Calculated properties

DFT-LDA predicts that ZrO2 in the tetragonal P42/nmc phase with 6.25% yttrium and 3.12% tungsten substitution on the cation sublattice (zero stress, one Zr29Y2WO64 special quasirandom structure (SQS)) (remark: not checked against measurements) has a mean optical dielectric constant of 5.56.
r2SCAN+rVV10 predicts that the reaction Sc(acac)* + Hacac(g) → Sc(acac)2* + H* (on O) at a top Sc atom (originally bonded to 5 O) on bare bixbyite Sc2O3(111) (1.67 nm² cell) (remark: not checked against measurements; a state may be metastable) has a reaction energy of the ligand's uptake of -1.58 eV.
DFT-LDA gives substoichiometric polar Pca2_1 HfO2 with uncompensated oxygen vacancies occupying 3.12% of the O sublattice ((111) film strained +2% biaxially, Hf32O62 model cell, O migrating across the cation planes during uniform switching via Pbcm) (remark: not checked against measurements) a ΔEsw (switching barrier) of 164.8 meV per formula unit, an E_reversed − E_initial (dopants fixed in place) of 0.0 meV per formula unit and a Ps = ΔP/2 along the c axis of 68.8 μC/cm2.
PBEsol ΔSCF on r2SCAN+rVV10 geometries predicts that a surface In atom (bonded to 3 P, and to O of the adsorbate; 2.5 Å below the adsorbate-free surface's top heavy atom) beside intact adsorbed O2 on InP(110) (clean surface) (coverage 0.68 × 10¹⁴ cm⁻²) (remark: its lab check passed, but had no case like this; its calibration, in a metal, may not carry over; a bond of the surface opens) has an In 3d5/2 BE (vs. E_vac of the adsorbate-free surface, one-point calibration to experiment) of 449.25 eV.
RPBE gives bulk diffusion of Sc in Ru (remark: the same calculation in r2SCAN missed its lab check) an energy of Sc in the substitutional position above its ground-state configuration there of 0.00 eV and a ΔE(Sc_Ru–V_Ru) vs. the lowest-energy Sc configuration there of 2.32 eV.
r2SCAN with half a core hole predicts that an O atom (neighbours Ga at 1.86 Å (which has 5 O), Ga at 1.90 Å (5 O), Zn at 2.00 Å (5 O)) in a-Ga-Zn-O (cation ratio Ga:Zn = 2:1) (pristine structure from quench run 1, 1 eV line broadening, absolute energy scale set by the measured peak of ZnO) (remark: not checked against measurements; a learned potential made the glass) has an O K-edge XAS peak cross-section (1st of 2 peaks) of 1.16 Mb and a σ_peak (O K-edge, 2nd of 2 peaks) of 1.03 Mb.
ωB97X-D3(BJ) gives the gas-phase oxidative addition Ru(C2H5)Cp(CO) + PH3 → RuH(C2H5)(PH2)Cp(CO) a ΔS‡(298 K, 1 bar) relative to separated reactants on the singlet surface of -148.2 J/(mol K) and a ΔE_ZPE (singlet TS minus separated reactants) of 8.4 kJ mol⁻¹.
rev-vdW-DF2 predicts that Mo1 S2 (space group No. 194) (polytype 2H, tensile axis [10-10], other σij = 0) (remark: the same calculation in r2SCAN+rVV10 missed its lab check) has an ideal tensile strength (ITS, first local maximum in true stress) of 25.4 GPa.
r2SCAN+rVV10 predicts that wurtzite Al0.67Sc0.33N with C on 4.17% of the anion sites and O on 4.17% of the anion sites (stress-free, one quasi-random Al32Sc16C2N44O2 cell, uniform polarization reversal through the layered hexagonal structure) (remark: not checked against measurements) has a ΔEsw (switching barrier) of 88.0 meV per formula unit, an E_reversed − E_initial (dopants fixed in place) of 22.5 meV per formula unit and a Ps = ΔP/2 along the c axis of 103.7 μC/cm2.
r2SCAN+rVV10 gives polar Pca2₁ ZrO2 containing La on 6.25% of cation sites together with compensating O-site vacancies on 1.56% of O sites (ε = -2% (biaxial), (111) film, Zr30La2O63 SQS supercell, uniform P reversal, oxygen moving across the cation planes via a Pbcm structure) (remark: not checked against measurements) a ΔEsw (switching barrier) of 112.1 meV per formula unit, an E_reversed − E_initial (dopants fixed in place) of 10.2 meV per formula unit, a Ps = ΔP/2 along the c axis of 63.9 μC/cm2 and a spontaneous polarization along the film normal of 38.2 μC/cm2.
HISS gives a regular As-As bond with an added F atom near the Al2O3/As-terminated GaAs(001) interface (in the GaAs, 1.0 Å away from interface 1 with Al2O3, top (001) face, arsenic termination) (remark: one site in one model; one charge is only metastable; the passivant doesn't stay bonded at the defect; the defect moves or rebonds away from this site; the same calculation in HSE06 missed its lab check) a (+1/0) charge transition level above the VBM of GaAs of -0.55 eV.
DFT (PBEsol) predicts that the band of the antisymmetric Ga-N stretch of NH bonded to three Ga (2 modes per cell) at the reacting site after the step H2O(g) → OH* + H* (at two bonded surface atoms (bare Ga and bare N)) on GaN(10-10), clean (1.3 nm² surface cell) (remark: the product may have lower forms; less sure, as it couples to atoms that were held) has a harmonic freq. (intensity-weighted avg.) of 572 cm-1.
PBEsol on rescaled r2SCAN geometries gives Cl migration by the interstitial mechanism in Nb2N (space group P-31m) (at rest Cl takes a site of N and pushes that atom out) (remark: not checked against measurements; the lowest interstitial has a host atom off its site, which may take a high barrier to reach; in the undisturbed crystal it would dissolve less, bind to vacancies more strongly and perhaps move faster; the small cell strains the saddle, raising its energy; reaching this path from the most stable site may cost more) a migration energy for three-dimensional diffusion excluding zero-point energy of 3.09 eV and an Em for 3D diffusion (incl. r2SCAN ZPE) of 3.09 eV.
r2SCAN on r2SCAN+rVV10 geometries gives a surface O atom (bonded to 2 Hf, and to W of the adsorbate; 0.2 Å above the adsorbate-free surface's top heavy atom) beside the adsorbed product of the step WF6 → WF5* + F* on clean monoclinic HfO2(-111) surface (coverage 0.76 × 10¹⁴ cm⁻²) (remark: the product may have lower forms) a net Bader charge of the oxygen atom in the ground state of -1.14 e and a Bader charge on O in the core-hole state, including the charge of the hole of -0.73 e.
DFT (PBEsol) gives the tetragonal (P42/nmc) phase of Hf0.75Zr0.25O2 doped with Ga on 12.5% of cation sites, with 3.12% of the O sites vacant for charge compensation (zero stress, one Hf21Zr7Ga4O62 special quasirandom structure (SQS)) (remark: the same calculation in r2SCAN+rVV10 missed its lab check; the tetragonal cell is distorted, and is tetragonal only on average) a relative energy (polar Pca2_1 phase = 0) of -30.7 meV per formula unit.
HSE06-D3(BJ)//r2SCAN+rVV10 predicts that the reaction O-H* + Hf(NEtMe)4 → O-Hf(NEtMe)3* + HNEtMe (first ligand exchange) on chlorine-treated α-Al2O3(0001) carrying 5.1 terminal Cl/nm² and 5.1 bridging OH/nm² (1.37 nm² supercell) (remark: not checked against measurements) has a reactant adsorption energy (negative if bound) of -0.70 eV and an overall reaction energy at the best site found, separated reactants to separated products of -1.35 eV.
RPBE on rescaled rev-vdW-DF2 geometries gives a single iridium atom in place of Si in the top plane of the Mo/Si-terminated tetragonal MoSi2 (110) surface (remark: the same calculation in rev-vdW-DF2 missed its lab check on pure metals) a substitution energy E_sub (Ir on the Si site, elemental solid reference states) of -0.26 eV and an energy of segregation from the corresponding site 4.5 Å deep to this site (negative if favorable) of -2.99 eV.
r2SCAN molecular dynamics gives one impact of a neutral 25 eV Ar atom on α-quartz SiO2(0001) slab carrying 9.7 geminal silanols per nm², onto which 2.8 HCl per nm² were placed (incident along the normal, on a line that passes 1.88 Å from Cl 2.1 Å above the top and 0.48 Å from H 0.6 Å above the top, slab at 0 K, depths below the host's highest atom, negative above it) (remark: the total energy wasn't well conserved; one trajectory, not a mean) a slab kinetic energy at 365.9 fs of 5.62 eV and a slab kinetic energy at 446.7 fs of 4.61 eV.
r2SCAN ΔSCF on r2SCAN+rVV10 geometries predicts that a surface Co atom (bonded to 9 Co, and to N of the adsorbate; 0.2 Å above the adsorbate-free surface's top heavy atom; one of 2 alike) beside the adsorbed product of the step SiH3(NiPr2) → SiH3* + NiPr2* on bare Co(0001) slab (coverage 1.19 × 10¹⁴ cm⁻²) (remark: its lab check passed, but had no case like this; its calibration, in a metal, may not carry over; the product may have lower forms; about the mean of a spin-split line) has a Co 2p3/2 binding energy (referenced to the Fermi level, calibrated to one measured line) of 778.39 eV.
r2SCAN ΔSCF on r2SCAN+rVV10 geometries predicts that a Si atom (bonded to 2 O and 2 C) of intact adsorbed SiMe2(OMe)2 on bare Cu(111) slab (coverage 1.14 × 10¹⁴ cm⁻²) (remark: its lab check passed, but had no case like this; the hole is probably overscreened in this small cell) has a Si 2p3/2 binding energy (referenced to the Fermi level, calibrated to one measured line) of 102.31 eV.
transition-state theory with Eckart tunneling on ωB97M-V//ωB97X-D3(BJ) gives the gas-phase reaction Ru(C2H5)Cp(CO)2 + SiH3NHSiH3 → Ru(N(SiH3)2)Cp(CO)2 + C2H6 (second reactant: a molecular model of an imide bridge; surface modeled: silicon nitride) (remark: not checked against measurements; one step's saddle wasn't found in DFT) a log₁₀[k∞(100 °C)/(cm³ molec⁻¹ s⁻¹)] of -42.3, a log₁₀[k∞(200 °C)/(cm³ molec⁻¹ s⁻¹)] of -36.7, a log₁₀[k∞(300 °C)/(cm³ molec⁻¹ s⁻¹)] of -33.0 and a log₁₀[k∞(400 °C)/(cm³ molec⁻¹ s⁻¹)] of -30.4.
r2SCAN meta-GGA gives a complex of a silicon-on-carbon antisite defect and a fluorine interstitial defect in 4H-SiC (hexagonal C site, spin moment 0 μB in charge state +1 and 1 μB in charge state 0, metastable in charge state +1) (remark: one charge is never the lowest (negative U); the carrier changes its orbital on the way; one vibration describes it poorly; from an extrapolated curve; such barriers missed their lab check, and real ones can be far lower) a classical electron trapping barrier from configuration-coordinate potential energy curves, defect charge +1 before capture of 0.13 eV, a ΔEb for e⁻ capture (Marcus), initial charge state +1 of 0.03 eV and a Marcus barrier for valence-band hole capture by the 0 charge state of 0.01 eV.
HSE06 hybrid DFT gives V_C near the interface of SiO2 on the polar faces of 4H-SiC, model 3 (SiO2 on silicon-face (0001) 4H-SiC, site in the SiC 6.4 Å away from interface 1, with 4 nearest-neighbour Si) (remark: one site in one model) a total spin magnetisation in charge state +1 of 1 μB, a d(Si–Si), shortest across the vacancy in the +1 charge state of 2.93 Å and a maximum on-site spin moment from Hirshfeld partitioning, on Si, charge state +1 of 0.17 μB.
HSE06 (partly with r2SCAN force constants) + T-matrix and Boltzmann transport predicts that substitutional gold on the indium site in zincblende InAs (charge state 0, 2 unpaired spins, defect concentration 1e20 cm⁻³) (remark: the same calculation in r2SCAN missed its lab check; leaves out scattering by the defect's spin or reorientation; from a small supercell, whose images affect the defect strongly) has a lattice thermal conductivity at 300 K with defect scattering from the mass difference only of 19.7 W/(m·K) and a lattice thermal conductivity at 300 K with defect scattering from force-constant changes only of 10.1 W/(m·K).
r2SCAN-D4//ωB97X-D3(BJ) gives the reactant complex of the gas-phase protolysis IrCl3 + H2O2 → Ir(OOH)Cl2 + HCl (triplet) (remark: not checked against measurements; strong spin-orbit coupling is left out) a H − H(separated reactants) at 298 K of -104.8 kJ mol⁻¹.
HSE06 hybrid DFT gives Bi on Ge's site next to a vacancy of Ge in diamond-cubic Ge (space group Fd-3m) (at the measured lattice, charge -2, spin 1/2, about Cs symmetry, nucleus: Ge with 4 Ge at 2.45 to 2.48 Å, 4.26 Å from the atom with the most spin, mean of 2 alike) (remark: probably depends on the cell's size; sensitive to the k-mesh; the isotropic part lacks core polarization) a smallest-magnitude principal value of the ⁷³Ge hyperfine tensor of -4.85 MHz, a germanium-73 hyperfine tensor eigenvalue with the middle absolute value of -5.09 MHz and a ⁷³Ge principal hyperfine coupling constant (largest in magnitude) of -11.0 MHz.
r2SCAN meta-GGA predicts that interstitial O near the interface of SiO2 on Si0.5Ge0.5(001) strained to Si (0.1 Å into the Si0.5Ge0.5 from interface 1, bonded to 2 Si at charge 0, bonded to 2 Si at charge -2, Fermi level at the VBM of Si0.5Ge0.5, against O2 molecules) (remark: one site in one model; its rebonding leaves an atom further out short of a bond; not checked against measurements) has a defect formation energy in charge state -1 of -1.29 eV and a defect formation energy in charge state -2 of -1.07 eV.
r2SCAN + T-matrix and Boltzmann transport gives an iron interstitial defect in cubic ZnSe (q = +1, S = 3/2, without phonon–carrier scattering, n_def = 1×10²⁰ cm⁻³) (remark: this method missed its lab check on dopants that give free carriers; the defect's scattering is probably a little low; leaves out scattering by the defect's spin or reorientation) a κph at 300 K for a 20 nm phonon-boundary scattering length of 3.45 W/(m·K), a κph at 300 K for a 100 nm phonon-boundary scattering length of 6.33 W/(m·K) and a κph at 300 K for a 1000 nm phonon-boundary scattering length of 10.2 W/(m·K).
HSE06 hybrid DFT gives Cl on P's site in zinc-blende GaP (space group F-43m) (net spin 0 μB at charge +2 and 1 μB at charge +1) (remark: one charge is never the lowest (negative U); such energies were too low in their lab check) a vertical photoluminescence energy for electron capture at charge +2 of 0.57 eV, a vertical optical transition energy for electron ionization at q = +1 of 0.68 eV, a vertical optical emission energy, defect to valence band, charge +1 before capture of 1.58 eV and a vertical optical ionization energy, hole to the valence band, initial charge state +2 of 1.69 eV.
r2SCAN meta-GGA gives substitutional cadmium on the germanium site in rutile GeO2 (most favourable atomic arrangement for each defect charge) (remark: not checked against measurements) a relaxation volume for q = -1, EF at the VBM of 13.8 Å³ and a V_rel (q = -1, EF = CBM) of 5.5 Å³.
rev-vdW-DF2 gives CH3CH(CH3)CH3 on θ-CuAl2(101), Al/Cu termination a d_C–C of the adsorbed species of 1.53 Å.
HSE06 hybrid DFT gives Ga_Si near the a-SiO2/a-InGaZnO4 interface (model 2) (d = 0.6 Å from interface 1 into a-SiO2, local coordination 4 × O) (remark: one site in one model) a total spin magnetisation in charge state 0 of 1 μB, a shortest bond length of the Ga atom, to O, charge state 0 of 1.809 Å, an IAO partial charge on Ga (charge state 0) of 1.11 e and a maximum on-site spin moment from Hirshfeld partitioning, on O, charge state 0 of 0.67 μB.